Simulation summary

| Compound | Space group | Functional | Calculated energy band gap [eV] |
|---|---|---|---|
| Co3Ru7 | C2/m | PBEsol | 0.00 |